Calculated properties

Within r2SCAN+rVV10, AgPd2IrO6 (space group R3, #146) is found to have a formation enthalpy of -0.49 eV/atom.

In4B3P3As4 (space group R3m, #160) (pressurized to 4.5 GPa) was studied in SevenNet-0 (machine-learned potential) (remark: doubtful: it relaxed to a cell whose proportions differ from the given one's by over 8%), where its volume per atom equals 18.9 Å3/atom.

Al4GaCu5 (space group P4/mmm, #123) was studied in SOGGA, where its formation enthalpy equals -0.14 eV/atom.

Fe4B3 (space group C2/c) (+3% shear strain between [001] and [010]) was studied in LDA, where its magnetic moment equals 0.95 Bohr magnetons per atom.